Relaxed structures from a DFT study of these cases:
- tricarbonyl(trimethylenemethane)ruthenium adsorbed on a full inhibitor layer of phenol (bound by phenol → C6H5O* + H*; 1.7 per nm²) on amorphous Si3N4 with 4.3 NH2 and 4.3 NH per nm²
- the reaction N-H* + Ru(tmm)(CO)3 → N-Ru(CO)3(tmm·H)* (Ru(tmm)(CO)3 = tricarbonyl(trimethylenemethane)ruthenium) at a full inhibitor layer of phenol (bound by phenol → C6H5O* + H*; 1.7 per nm²) on amorphous Si3N4 with 4.3 NH2 and 4.3 NH per nm²
- the reaction Ru(tmm)(CO)3 → Ru(tmm)(CO)2* + CO (Ru(tmm)(CO)3 = tricarbonyl(trimethylenemethane)ruthenium) at a full inhibitor layer of phenol (bound by phenol → C6H5O* + H*; 1.7 per nm²) on amorphous Si3N4 with 4.3 NH2 and 4.3 NH per nm²
- the reaction [C6H5O]* + Ru(tmm)(CO)3 → [C6H5O]Ru(tmm)(CO)2* + CO (Ru(tmm)(CO)3 = tricarbonyl(trimethylenemethane)ruthenium) at a full inhibitor layer of phenol (bound by phenol → C6H5O* + H*; 1.7 per nm²) on amorphous Si3N4 with 4.3 NH2 and 4.3 NH per nm²
- tricarbonyl(trimethylenemethane)ruthenium adsorbed on a full inhibitor layer of phenol (bound by phenol → C6H5O* + H*; 1.7 per nm²), less one molecule per cell, on amorphous Si3N4 with 4.3 NH2 and 4.3 NH per nm²
- the reaction N-H* + Ru(tmm)(CO)3 → N-Ru(CO)3(tmm·H)* (Ru(tmm)(CO)3 = tricarbonyl(trimethylenemethane)ruthenium) at a full inhibitor layer of phenol (bound by phenol → C6H5O* + H*; 1.7 per nm²), less one molecule per cell, on amorphous Si3N4 with 4.3 NH2 and 4.3 NH per nm²
- the reaction Ru(tmm)(CO)3 → Ru(tmm)(CO)2* + CO (Ru(tmm)(CO)3 = tricarbonyl(trimethylenemethane)ruthenium) at a full inhibitor layer of phenol (bound by phenol → C6H5O* + H*; 1.7 per nm²), less one molecule per cell, on amorphous Si3N4 with 4.3 NH2 and 4.3 NH per nm²
- the reaction [C6H5O]* + Ru(tmm)(CO)3 → [C6H5O]Ru(tmm)(CO)2* + CO (Ru(tmm)(CO)3 = tricarbonyl(trimethylenemethane)ruthenium) at a full inhibitor layer of phenol (bound by phenol → C6H5O* + H*; 1.7 per nm²), less one molecule per cell, on amorphous Si3N4 with 4.3 NH2 and 4.3 NH per nm²

They can include metastable forms and reference structures, such as a clean host or a free molecule. Learned potentials proposed many of the starting structures, and made any amorphous part.

A slab (C13H40N46O4RuSi31), relaxed in r2SCAN+rVV10 with the first 39 atoms held:
135
Lattice="10.7284 0 0 0.5929 10.8538 0 0 0 27.5" pbc="T T F"
H 2.188 4.547 6
H 5.754 2.33 6.18
H 10.494 4.261 6.169
H 3.997 7.335 6.398
H 6.981 8.052 6.417
H 3.483 2.948 6.589
H 6.258 10.457 6.727
H 5.228 4.859 6.786
Si 1.007 4.577 6.898
H 1.956 8.568 7.009
H 10.335 1.802 7.178
N 3.734 6.919 7.282
Si 5.192 1.868 7.478
N 3.711 2.662 7.536
N 8.811 6.255 7.483
H 2.967 10.382 7.474
N 5.474 0.144 7.553
H 8.732 0.884 7.605
H 11.187 8.916 7.608
N 0.959 6.191 7.706
Si 7.428 7.49 7.714
N 8.138 0.096 7.828
Si 4.791 5.75 7.882
Si 2.231 7.385 7.867
N 10.335 8.554 8.019
N 1.193 3.546 8.275
Si 10.277 6.88 8.401
N 3.258 10.443 8.433
Si 10.619 2.415 8.501
N 6.178 6.616 8.522
Si 6.697 0.455 8.707
N 6.376 2.136 8.839
Si 2.889 3.427 8.774
Si 9.291 9.658 8.783
Si 8.696 4.95 8.914
N 7.897 8.588 8.904
N 9.094 3.269 8.985
N 3.942 4.813 9.137
N 2.371 7.853 9.543
Si 2.237 0.79 9.618
N 0.519 1.126 9.554
Si 3.47 9.256 9.632
Si 7.535 3.03 9.794
N 9.796 5.955 9.78
N 7.256 4.732 9.866
N 3.064 2.247 10.016
N 4.957 8.619 10.033
Si 6.625 8.907 10.04
Si 6.424 6.192 10.212
N 7.046 10.537 10.34
N 9.6 10.562 10.326
Si 3.948 5.047 10.84
N 3.35 10.537 10.819
Si 10.507 0.257 10.904
Si 1.954 7.045 11.095
N 7.035 7.577 11.081
N 2.329 5.329 11.296
N 5.022 6.25 11.261
N 8.091 2.562 11.36
Si 10.029 5.74 11.437
Si 8.341 10.408 11.505
N 4.648 3.718 11.599
Si 4.672 7.904 11.634
N 0.907 9.646 11.602
Si 3.634 2.403 11.662
N 11.09 7.044 11.732
N 10.593 4.153 11.826
H 7.344 2.656 12.043
N 2.991 7.96 12.166
N 10.539 1.345 12.271
Si 9.58 2.794 12.254
N 8.892 8.9 12.344
Si 4.208 10.601 12.313
N 4.532 1.158 12.42
H 5.248 3.885 12.4
Si 1.488 4.26 12.417
Si 10.552 8.557 12.38
N 8.703 6.023 12.491
Si 7.886 7.519 12.545
N 2.215 2.692 12.632
N 5.205 9.232 12.618
N 7.281 0.387 12.94
Si 2.03 9.295 12.87
Si 1.261 1.366 13.301
H 8.588 5.37 13.253
N 2.821 10.734 13.378
Si 5.87 1.185 13.488
H 5.533 9.066 13.56
H 8.358 10.817 13.724
N 6.213 2.792 13.931
N 9.115 3.131 13.907
N 0.727 8.753 13.865
N 1.402 4.903 14.036
N 7.047 7.571 14.049
H 7.18 3.058 14.13
H 1.1 5.872 14.061
H 9.754 3.804 14.322
H 9.169 2.304 14.494
H 5.561 3.301 14.508
H 2.277 4.831 14.542
H 6.773 6.714 14.506
H 0.767 8.125 14.652
H 7.327 8.263 14.728
O 5.489 0.278 14.856
N 0.813 1.661 14.933
H 3.369 7.953 14.889
H 3.489 1.988 15.17
H 0.797 2.621 15.249
O 4.547 4.883 15.481
H 1.283 1.075 15.607
H 4.294 9.357 15.637
C 3.637 8.508 15.782
C 5.064 0.812 16.035
C 3.997 1.707 16.087
H 1.688 6.721 16.244
C 4.475 5.694 16.293
C 2.744 8.511 16.899
C 2.019 7.293 17.103
C 5.715 0.439 17.21
H 7.136 10.598 17.153
C 3.592 2.23 17.31
H 2.767 2.934 17.339
Ru 4.225 7.162 17.462
C 6.063 7.685 17.566
O 7.167 7.992 17.583
H 1.418 7.187 17.998
H 3.931 9.959 17.995
C 3.27 9.107 18.087
C 5.303 0.968 18.426
C 4.241 1.866 18.485
H 2.695 9.037 19.002
C 4.142 6.235 19.144
H 5.817 0.676 19.334
H 3.926 2.281 19.434
O 4.058 5.683 20.142

A slab (C6H34N46OSi31), relaxed in r2SCAN+rVV10 with the first 39 atoms held:
118
Lattice="10.7284 0 0 0.5929 10.8538 0 0 0 27.5" pbc="T T F"
H 2.188 4.547 6
H 5.754 2.33 6.18
H 10.494 4.261 6.169
H 3.997 7.335 6.398
H 6.981 8.052 6.417
H 3.483 2.948 6.589
H 6.258 10.457 6.727
H 5.228 4.859 6.786
Si 1.007 4.577 6.898
H 1.956 8.568 7.009
H 10.335 1.802 7.178
N 3.734 6.919 7.282
Si 5.192 1.868 7.478
N 3.711 2.662 7.536
N 8.811 6.255 7.483
H 2.967 10.382 7.474
N 5.474 0.144 7.553
H 8.732 0.884 7.605
H 11.187 8.916 7.608
N 0.959 6.191 7.706
Si 7.428 7.49 7.714
N 8.138 0.096 7.828
Si 4.791 5.75 7.882
Si 2.231 7.385 7.867
N 10.335 8.554 8.019
N 1.193 3.546 8.275
Si 10.277 6.88 8.401
N 3.258 10.443 8.433
Si 10.619 2.415 8.501
N 6.178 6.616 8.522
Si 6.697 0.455 8.707
N 6.376 2.136 8.839
Si 2.889 3.427 8.774
Si 9.291 9.658 8.783
Si 8.696 4.95 8.914
N 7.897 8.588 8.904
N 9.094 3.269 8.985
N 3.942 4.813 9.137
N 2.371 7.853 9.543
Si 2.235 0.79 9.616
N 0.517 1.129 9.56
Si 3.469 9.255 9.632
Si 7.536 3.029 9.795
N 9.796 5.954 9.781
N 7.259 4.732 9.871
N 3.069 2.244 10.011
N 4.958 8.625 10.042
Si 6.628 8.906 10.041
Si 6.423 6.192 10.211
N 7.044 10.538 10.343
N 9.598 10.57 10.329
Si 3.946 5.045 10.838
N 3.345 10.537 10.815
Si 10.506 0.261 10.913
Si 1.952 7.041 11.094
N 7.035 7.575 11.079
N 2.327 5.324 11.295
N 5.02 6.246 11.255
N 8.095 2.551 11.357
Si 10.027 5.741 11.441
Si 8.34 10.414 11.511
N 4.65 3.713 11.592
Si 4.669 7.896 11.635
N 0.903 9.647 11.604
Si 3.635 2.399 11.658
N 11.089 7.044 11.729
N 10.585 4.15 11.826
H 7.347 2.594 12.042
N 2.99 7.955 12.165
N 10.543 1.342 12.289
Si 9.579 2.789 12.261
N 8.89 8.901 12.336
Si 4.204 10.594 12.302
N 4.528 1.151 12.419
H 5.273 3.882 12.371
Si 1.484 4.254 12.415
Si 10.55 8.556 12.38
N 8.718 6.039 12.516
Si 7.877 7.523 12.547
N 2.215 2.689 12.618
N 5.21 9.223 12.624
Si 2.029 9.286 12.867
N 7.277 0.391 12.955
H 8.509 5.317 13.192
Si 1.278 1.365 13.312
N 2.824 10.721 13.371
Si 5.847 1.157 13.507
H 5.363 9.05 13.607
H 8.364 10.82 13.734
N 9.094 3.132 13.911
N 0.731 8.739 13.868
N 6.172 2.771 13.955
N 1.394 4.88 14.036
N 7.012 7.519 14.045
H 1.107 5.85 14.09
H 7.128 3.065 14.164
H 9.739 3.8 14.325
H 5.476 3.324 14.432
H 9.15 2.304 14.497
H 2.244 4.771 14.576
H 0.788 8.064 14.614
H 7.036 8.374 14.586
H 7.186 6.737 14.658
O 5.454 0.191 14.824
N 0.871 1.676 14.948
H 0.86 2.644 15.241
H 1.39 1.119 15.614
H 4.225 9.397 15.606
C 4.618 0.425 15.876
C 4.279 10.296 16.208
H 5.467 2.313 16.433
C 4.705 1.579 16.655
C 3.423 10.48 17.284
H 2.697 9.713 17.523
C 3.835 1.759 17.725
C 2.889 0.793 18.04
H 3.91 2.659 18.322
H 2.214 0.938 18.874

A slab (C6H34N46OSi31), relaxed in r2SCAN+rVV10 with the first 39 atoms held:
118
Lattice="10.7284 0 0 0.5929 10.8538 0 0 0 27.5" pbc="T T F"
H 2.188 4.547 6
H 5.754 2.33 6.18
H 10.494 4.261 6.169
H 3.997 7.335 6.398
H 6.981 8.052 6.417
H 3.483 2.948 6.589
H 6.258 10.457 6.727
H 5.228 4.859 6.786
Si 1.007 4.577 6.898
H 1.956 8.568 7.009
H 10.335 1.802 7.178
N 3.734 6.919 7.282
Si 5.192 1.868 7.478
N 3.711 2.662 7.536
N 8.811 6.255 7.483
H 2.967 10.382 7.474
N 5.474 0.144 7.553
H 8.732 0.884 7.605
H 11.187 8.916 7.608
N 0.959 6.191 7.706
Si 7.428 7.49 7.714
N 8.138 0.096 7.828
Si 4.791 5.75 7.882
Si 2.231 7.385 7.867
N 10.335 8.554 8.019
N 1.193 3.546 8.275
Si 10.277 6.88 8.401
N 3.258 10.443 8.433
Si 10.619 2.415 8.501
N 6.178 6.616 8.522
Si 6.697 0.455 8.707
N 6.376 2.136 8.839
Si 2.889 3.427 8.774
Si 9.291 9.658 8.783
Si 8.696 4.95 8.914
N 7.897 8.588 8.904
N 9.094 3.269 8.985
N 3.942 4.813 9.137
N 2.371 7.853 9.543
Si 2.234 0.788 9.619
N 0.515 1.127 9.56
Si 3.47 9.256 9.633
Si 7.535 3.03 9.792
N 9.798 5.953 9.779
N 7.257 4.731 9.865
N 3.065 2.245 10.011
N 4.958 8.622 10.038
Si 6.627 8.904 10.041
Si 6.426 6.192 10.211
N 7.043 10.536 10.342
N 9.595 10.56 10.334
Si 3.949 5.049 10.839
N 3.344 10.536 10.821
Si 10.504 0.257 10.913
Si 1.951 7.045 11.096
N 7.046 7.573 11.074
N 2.329 5.329 11.296
N 5.023 6.251 11.258
N 8.097 2.557 11.356
Si 10.03 5.739 11.435
Si 8.333 10.41 11.514
N 4.65 3.718 11.599
Si 4.667 7.901 11.634
N 0.9 9.647 11.613
Si 3.633 2.403 11.653
N 11.087 7.045 11.733
N 10.592 4.151 11.823
H 7.349 2.615 12.039
N 2.99 7.958 12.166
N 10.541 1.344 12.284
Si 9.582 2.795 12.255
Si 4.208 10.597 12.313
N 4.532 1.157 12.397
H 5.229 3.89 12.413
Si 1.488 4.258 12.414
Si 10.548 8.556 12.391
N 8.885 8.904 12.361
N 8.702 6.018 12.485
Si 7.882 7.514 12.548
N 2.216 2.691 12.622
N 5.21 9.226 12.621
N 7.265 0.4 12.95
Si 2.031 9.288 12.873
Si 1.275 1.364 13.304
H 8.611 5.38 13.264
N 2.824 10.725 13.382
Si 5.838 1.184 13.492
H 5.434 9.035 13.589
H 8.373 10.843 13.724
N 9.105 3.126 13.91
N 0.734 8.739 13.874
N 6.185 2.778 13.996
N 1.393 4.892 14.034
N 7.033 7.514 14.042
H 7.156 3.07 14.136
H 1.1 5.862 14.074
H 9.736 3.81 14.32
H 9.198 2.297 14.491
H 6.833 6.641 14.504
H 5.556 3.222 14.649
H 2.249 4.801 14.567
H 0.785 8.079 14.634
H 7.214 8.238 14.722
O 5.228 0.326 14.794
N 0.845 1.671 14.944
H 0.827 2.641 15.231
H 1.392 1.129 15.598
H 7.71 0.793 15.711
C 6.454 10.542 15.802
H 4.728 9.335 16.166
C 7.764 10.837 16.189
C 5.748 9.539 16.472
C 8.367 10.107 17.207
C 6.358 8.824 17.493
H 9.388 10.339 17.486
C 7.673 9.096 17.86
H 5.803 8.045 18.002
H 8.149 8.53 18.651

A slab (C13H40N46O4RuSi31), relaxed in r2SCAN+rVV10 with the first 39 atoms held:
135
Lattice="10.7284 0 0 0.5929 10.8538 0 0 0 27.5" pbc="T T F"
H 2.188 4.547 6
H 5.754 2.33 6.18
H 10.494 4.261 6.169
H 3.997 7.335 6.398
H 6.981 8.052 6.417
H 3.483 2.948 6.589
H 6.258 10.457 6.727
H 5.228 4.859 6.786
Si 1.007 4.577 6.898
H 1.956 8.568 7.009
H 10.335 1.802 7.178
N 3.734 6.919 7.282
Si 5.192 1.868 7.478
N 3.711 2.662 7.536
N 8.811 6.255 7.483
H 2.967 10.382 7.474
N 5.474 0.144 7.553
H 8.732 0.884 7.605
H 11.187 8.916 7.608
N 0.959 6.191 7.706
Si 7.428 7.49 7.714
N 8.138 0.096 7.828
Si 4.791 5.75 7.882
Si 2.231 7.385 7.867
N 10.335 8.554 8.019
N 1.193 3.546 8.275
Si 10.277 6.88 8.401
N 3.258 10.443 8.433
Si 10.619 2.415 8.501
N 6.178 6.616 8.522
Si 6.697 0.455 8.707
N 6.376 2.136 8.839
Si 2.889 3.427 8.774
Si 9.291 9.658 8.783
Si 8.696 4.95 8.914
N 7.897 8.588 8.904
N 9.094 3.269 8.985
N 3.942 4.813 9.137
N 2.371 7.853 9.543
Si 2.241 0.789 9.619
N 0.523 1.129 9.552
Si 3.474 9.257 9.629
Si 7.53 3.032 9.786
N 9.81 5.939 9.784
N 7.257 4.733 9.863
N 3.059 2.253 10.022
N 4.961 8.619 10.022
Si 6.629 8.91 10.044
Si 6.43 6.197 10.214
N 7.047 10.542 10.339
N 9.598 10.577 10.319
Si 3.956 5.047 10.84
N 3.357 10.535 10.813
Si 10.507 0.26 10.895
Si 1.953 7.057 11.095
N 7.04 7.58 11.084
N 8.079 2.551 11.347
N 2.345 5.339 11.332
N 5.023 6.254 11.254
Si 10.03 5.743 11.45
Si 8.343 10.431 11.507
N 4.66 3.718 11.597
Si 4.671 7.908 11.622
N 0.914 9.651 11.585
Si 3.642 2.403 11.664
N 11.091 7.052 11.73
N 10.601 4.155 11.891
H 7.328 2.649 12.025
N 2.991 7.967 12.161
N 10.534 1.348 12.263
Si 9.559 2.794 12.253
N 8.901 8.922 12.326
Si 4.213 10.598 12.309
N 4.539 1.152 12.393
H 5.204 3.899 12.435
Si 1.516 4.263 12.435
Si 10.555 8.573 12.372
N 8.696 6.029 12.485
Si 7.898 7.539 12.55
N 5.206 9.225 12.608
N 2.229 2.697 12.656
Si 2.033 9.31 12.863
N 7.286 0.414 12.955
Si 1.258 1.372 13.279
H 8.613 5.395 13.271
N 2.825 10.747 13.361
Si 5.838 1.173 13.499
H 5.542 9.072 13.549
H 8.32 10.771 13.726
N 8.974 3.099 13.873
H 1.365 6.073 13.869
H 4.496 6.22 13.882
N 0.726 8.774 13.856
N 6.084 2.778 14.008
N 1.477 5.073 14.039
N 7.156 7.658 14.073
H 8.568 2.235 14.224
H 6.984 3.206 14.19
H 5.34 3.203 14.547
H 9.762 3.259 14.496
H 0.614 4.795 14.499
H 6.559 6.971 14.505
H 0.745 8.156 14.652
H 7.358 8.422 14.698
O 5.282 0.249 14.764
N 0.687 1.776 14.857
H 5.576 5.148 14.919
C 4.7 5.782 14.853
H 2.937 7.753 14.951
H 10.656 1.167 15.143
H 1.404 1.715 15.57
H 7.662 1.015 15.755
O 9.805 6.499 15.832
C 6.535 10.573 15.82
Ru 2.847 5.026 15.851
C 3.113 7.271 15.906
C 3.252 3.212 15.997
C 4.294 6.485 16.032
C 7.205 0.154 16.229
O 3.555 2.119 16.227
C 8.805 6.148 16.219
H 4.926 9.216 16.185
C 5.914 9.526 16.502
H 2.704 7.76 16.782
C 1.465 4.898 17.115
C 4.388 5.711 17.24
C 8.446 10.363 17.279
H 5.223 5.029 17.354
C 6.571 8.89 17.544
H 9.427 10.708 17.587
C 7.846 9.296 17.932
O 0.694 4.83 17.97
H 6.085 8.064 18.05
H 4.003 6.135 18.159
H 8.358 8.793 18.742

A slab (C12H40N46O3RuSi31), relaxed in r2SCAN+rVV10 with the first 39 atoms held:
133
Lattice="10.7284 0 0 0.5929 10.8538 0 0 0 27.5" pbc="T T F"
H 2.188 4.547 6
H 5.754 2.33 6.18
H 10.494 4.261 6.169
H 3.997 7.335 6.398
H 6.981 8.052 6.417
H 3.483 2.948 6.589
H 6.258 10.457 6.727
H 5.228 4.859 6.786
Si 1.007 4.577 6.898
H 1.956 8.568 7.009
H 10.335 1.802 7.178
N 3.734 6.919 7.282
Si 5.192 1.868 7.478
N 3.711 2.662 7.536
N 8.811 6.255 7.483
H 2.967 10.382 7.474
N 5.474 0.144 7.553
H 8.732 0.884 7.605
H 11.187 8.916 7.608
N 0.959 6.191 7.706
Si 7.428 7.49 7.714
N 8.138 0.096 7.828
Si 4.791 5.75 7.882
Si 2.231 7.385 7.867
N 10.335 8.554 8.019
N 1.193 3.546 8.275
Si 10.277 6.88 8.401
N 3.258 10.443 8.433
Si 10.619 2.415 8.501
N 6.178 6.616 8.522
Si 6.697 0.455 8.707
N 6.376 2.136 8.839
Si 2.889 3.427 8.774
Si 9.291 9.658 8.783
Si 8.696 4.95 8.914
N 7.897 8.588 8.904
N 9.094 3.269 8.985
N 3.942 4.813 9.137
N 2.371 7.853 9.543
Si 2.242 0.788 9.62
N 0.525 1.13 9.551
Si 3.476 9.256 9.628
Si 7.53 3.032 9.786
N 9.808 5.941 9.784
N 7.259 4.734 9.867
N 3.058 2.253 10.022
N 4.962 8.613 10.014
Si 6.628 8.912 10.045
Si 6.429 6.198 10.215
N 7.048 10.543 10.339
N 9.598 10.581 10.318
Si 3.956 5.046 10.84
N 3.362 10.534 10.814
Si 10.507 0.262 10.893
Si 1.956 7.057 11.091
N 7.034 7.583 11.093
N 8.077 2.548 11.347
N 2.345 5.338 11.327
N 5.023 6.253 11.256
Si 10.032 5.745 11.45
Si 8.344 10.436 11.508
N 4.66 3.717 11.595
Si 4.673 7.909 11.62
N 0.916 9.653 11.581
Si 3.642 2.403 11.664
N 11.094 7.054 11.724
N 10.599 4.155 11.886
H 7.326 2.651 12.024
N 2.991 7.968 12.156
N 10.534 1.349 12.261
Si 9.558 2.794 12.251
N 8.907 8.925 12.322
Si 4.216 10.597 12.314
N 4.539 1.153 12.395
H 5.206 3.896 12.432
Si 1.515 4.264 12.428
Si 10.56 8.574 12.366
N 8.709 6.04 12.497
Si 7.904 7.545 12.553
N 5.199 9.223 12.607
N 2.229 2.7 12.656
Si 2.036 9.312 12.858
N 7.282 0.411 12.958
Si 1.257 1.374 13.278
H 8.607 5.397 13.274
N 2.823 10.75 13.359
Si 5.836 1.177 13.502
H 5.653 9.075 13.501
H 8.306 10.76 13.729
H 1.368 6.091 13.83
N 8.97 3.098 13.869
H 4.569 6.183 13.915
N 0.729 8.772 13.851
N 6.081 2.787 14.001
N 1.469 5.094 14.022
N 7.136 7.708 14.068
H 8.568 2.231 14.219
H 6.981 3.211 14.188
H 5.336 3.207 14.541
H 9.753 3.265 14.496
H 0.6 4.828 14.476
H 6.572 6.996 14.507
H 0.764 8.153 14.647
O 5.278 0.261 14.768
H 7.543 8.324 14.757
N 0.689 1.783 14.856
C 4.72 5.769 14.906
H 3.004 7.776 14.879
H 5.578 5.118 15.027
H 10.658 1.176 15.147
H 1.408 1.726 15.567
H 7.657 1.037 15.755
C 6.524 10.604 15.839
Ru 2.812 5.082 15.855
C 3.128 7.321 15.855
C 3.208 3.269 16.039
C 4.285 6.513 16.05
C 7.191 0.191 16.248
H 4.911 9.258 16.214
O 3.521 2.18 16.273
C 5.895 9.574 16.538
H 2.703 7.851 16.699
C 1.364 5.021 17.05
C 4.314 5.772 17.28
C 8.419 10.427 17.321
H 5.127 5.076 17.449
C 6.538 8.965 17.604
H 9.397 10.777 17.632
O 0.535 5.01 17.851
C 7.808 9.379 17.996
H 6.043 8.155 18.127
H 3.903 6.232 18.171
H 8.31 8.896 18.825

A slab (C13H40N46O4RuSi31), relaxed in r2SCAN+rVV10 with the first 39 atoms held:
135
Lattice="10.7284 0 0 0.5929 10.8538 0 0 0 27.5" pbc="T T F"
H 2.188 4.547 6
H 5.754 2.33 6.18
H 10.494 4.261 6.169
H 3.997 7.335 6.398
H 6.981 8.052 6.417
H 3.483 2.948 6.589
H 6.258 10.457 6.727
H 5.228 4.859 6.786
Si 1.007 4.577 6.898
H 1.956 8.568 7.009
H 10.335 1.802 7.178
N 3.734 6.919 7.282
Si 5.192 1.868 7.478
N 3.711 2.662 7.536
N 8.811 6.255 7.483
H 2.967 10.382 7.474
N 5.474 0.144 7.553
H 8.732 0.884 7.605
H 11.187 8.916 7.608
N 0.959 6.191 7.706
Si 7.428 7.49 7.714
N 8.138 0.096 7.828
Si 4.791 5.75 7.882
Si 2.231 7.385 7.867
N 10.335 8.554 8.019
N 1.193 3.546 8.275
Si 10.277 6.88 8.401
N 3.258 10.443 8.433
Si 10.619 2.415 8.501
N 6.178 6.616 8.522
Si 6.697 0.455 8.707
N 6.376 2.136 8.839
Si 2.889 3.427 8.774
Si 9.291 9.658 8.783
Si 8.696 4.95 8.914
N 7.897 8.588 8.904
N 9.094 3.269 8.985
N 3.942 4.813 9.137
N 2.371 7.853 9.543
Si 2.223 0.789 9.616
N 0.505 1.12 9.567
Si 3.461 9.257 9.635
Si 7.536 3.031 9.788
N 9.797 5.954 9.781
N 7.26 4.733 9.871
N 3.056 2.247 10.015
N 4.953 8.627 10.034
Si 6.621 8.907 10.032
Si 6.43 6.196 10.212
N 7.048 10.533 10.341
N 9.607 10.515 10.342
Si 3.948 5.053 10.84
N 3.32 10.538 10.821
Si 10.509 0.226 10.928
Si 1.943 7.057 11.098
N 7.051 7.585 11.074
N 8.132 2.533 11.318
N 2.326 5.335 11.288
N 5.028 6.253 11.256
Si 10.023 5.75 11.442
Si 8.34 10.377 11.512
N 4.638 3.72 11.611
Si 4.661 7.903 11.63
Si 3.619 2.407 11.659
N 11.081 7.049 11.738
N 0.9 9.631 11.67
N 10.586 4.157 11.826
H 7.427 2.257 11.985
Si 9.587 2.794 12.243
N 2.992 7.964 12.158
N 10.533 1.333 12.289
Si 4.18 10.592 12.304
N 4.503 1.152 12.411
H 5.218 3.884 12.427
Si 1.485 4.272 12.412
N 8.894 8.904 12.426
N 8.707 6.034 12.512
Si 10.567 8.535 12.485
N 2.202 2.694 12.634
Si 7.873 7.521 12.554
N 5.207 9.238 12.604
N 7.248 0.435 12.895
Si 2.016 9.262 12.948
H 8.501 5.316 13.192
Si 1.256 1.361 13.304
N 2.82 10.726 13.408
Si 5.817 1.157 13.495
H 5.455 9.07 13.568
H 7.837 0.187 13.682
N 9.073 3.124 13.886
N 1.432 4.937 14.023
N 6.969 7.523 14.03
N 0.794 8.603 13.958
N 6.151 2.731 14.059
H 7.128 3.034 14.108
H 1.224 5.934 14.052
H 9.643 3.845 14.318
H 9.12 2.314 14.495
H 2.299 4.781 14.524
H 6.948 6.672 14.569
H 3.305 7.215 14.635
H 7.097 8.319 14.64
O 5.426 0.154 14.797
H 5.598 3.14 14.796
N 0.79 1.663 14.936
H 3.746 8.922 14.906
H 3.639 2.107 15.172
H 0.636 2.634 15.181
C 3.553 7.964 15.386
O 8.711 0.029 15.534
H 1.421 1.253 15.609
O 9.166 6.01 15.723
C 9.811 6.954 15.699
C 9.96 9.956 15.663
H 4.485 7.658 15.874
C 4.837 0.501 15.963
Ru 11.006 8.412 16.041
C 3.929 1.558 16.062
H 2.055 6.008 16.385
H 2.62 10.223 16.422
C 2.524 8.094 16.459
C 1.844 6.942 16.891
C 2.153 9.38 16.918
H 6.441 9.786 17.007
C 5.736 10.605 17.1
C 3.362 1.869 17.294
H 2.658 2.692 17.359
C 10.39 8.445 17.814
H 1.503 6.841 17.913
H 1.893 9.548 17.956
C 4.564 0.065 18.32
C 3.675 1.13 18.428
O 9.984 8.498 18.886
H 5.407 10.33 19.195
H 3.229 1.378 19.384

A slab (C6H34N46OSi31), relaxed in r2SCAN+rVV10 with the first 39 atoms held:
118
Lattice="10.7284 0 0 0.5929 10.8538 0 0 0 27.5" pbc="T T F"
H 2.188 4.547 6
H 5.754 2.33 6.18
H 10.494 4.261 6.169
H 3.997 7.335 6.398
H 6.981 8.052 6.417
H 3.483 2.948 6.589
H 6.258 10.457 6.727
H 5.228 4.859 6.786
Si 1.007 4.577 6.898
H 1.956 8.568 7.009
H 10.335 1.802 7.178
N 3.734 6.919 7.282
Si 5.192 1.868 7.478
N 3.711 2.662 7.536
N 8.811 6.255 7.483
H 2.967 10.382 7.474
N 5.474 0.144 7.553
H 8.732 0.884 7.605
H 11.187 8.916 7.608
N 0.959 6.191 7.706
Si 7.428 7.49 7.714
N 8.138 0.096 7.828
Si 4.791 5.75 7.882
Si 2.231 7.385 7.867
N 10.335 8.554 8.019
N 1.193 3.546 8.275
Si 10.277 6.88 8.401
N 3.258 10.443 8.433
Si 10.619 2.415 8.501
N 6.178 6.616 8.522
Si 6.697 0.455 8.707
N 6.376 2.136 8.839
Si 2.889 3.427 8.774
Si 9.291 9.658 8.783
Si 8.696 4.95 8.914
N 7.897 8.588 8.904
N 9.094 3.269 8.985
N 3.942 4.813 9.137
N 2.371 7.853 9.543
Si 2.236 0.789 9.617
N 0.518 1.13 9.561
Si 3.471 9.255 9.63
Si 7.536 3.029 9.795
N 9.796 5.955 9.781
N 7.257 4.731 9.867
N 3.068 2.244 10.011
N 4.958 8.617 10.031
Si 6.626 8.906 10.041
Si 6.426 6.192 10.212
N 7.045 10.538 10.343
N 9.598 10.569 10.329
Si 3.948 5.046 10.838
N 3.35 10.536 10.815
Si 10.506 0.262 10.913
Si 1.952 7.042 11.094
N 7.04 7.575 11.079
N 2.328 5.326 11.294
N 5.024 6.247 11.26
N 8.094 2.554 11.359
Si 10.026 5.74 11.439
Si 8.34 10.416 11.511
N 4.649 3.714 11.593
Si 4.668 7.899 11.631
N 0.904 9.647 11.605
Si 3.634 2.399 11.659
N 11.089 7.043 11.732
N 10.586 4.152 11.831
H 7.345 2.608 12.043
N 2.991 7.956 12.162
N 10.54 1.344 12.289
Si 9.577 2.793 12.263
N 8.892 8.907 12.344
Si 4.205 10.595 12.306
N 4.527 1.154 12.423
H 5.275 3.877 12.371
Si 1.487 4.256 12.415
Si 10.552 8.557 12.382
N 8.701 6.026 12.496
Si 7.887 7.524 12.545
N 2.214 2.69 12.618
N 5.207 9.227 12.609
Si 2.031 9.288 12.867
N 7.277 0.395 12.953
Si 1.275 1.366 13.311
H 8.603 5.378 13.265
N 2.822 10.725 13.37
Si 5.848 1.16 13.507
H 5.506 9.068 13.561
H 8.367 10.828 13.732
N 9.095 3.129 13.916
N 0.734 8.738 13.868
N 6.166 2.776 13.957
N 1.403 4.885 14.037
H 1.145 5.864 14.087
N 7.054 7.574 14.052
H 7.118 3.075 14.174
H 9.747 3.787 14.335
H 5.461 3.306 14.446
H 9.142 2.296 14.496
H 2.244 4.748 14.583
H 6.895 6.721 14.566
H 0.79 8.067 14.618
H 7.239 8.342 14.68
O 5.463 0.193 14.823
N 0.87 1.671 14.95
H 0.839 2.637 15.246
H 1.405 1.125 15.612
H 4.228 9.397 15.577
C 4.622 0.418 15.873
C 4.281 10.287 16.192
H 5.476 2.298 16.45
C 4.711 1.564 16.663
C 3.422 10.464 17.266
H 2.692 9.697 17.496
C 3.838 1.737 17.731
C 2.888 0.769 18.035
H 3.914 2.631 18.338
H 2.21 0.909 18.867
